Calculations on Si: silicon with 2 Al and 1 P added, and 4 Si removed, in charge state −2, structure 9933d4 with PBEsol yield an energy from the start of 0.31 eV.
Calculations on HfO2: polar orthorhombic HfO2 with 1 C and 1 Zr added, and 1 Hf and 2 O removed, in charge state +2, structure b8cb2c with PBEsol yield an energy from the start of 0.42 eV.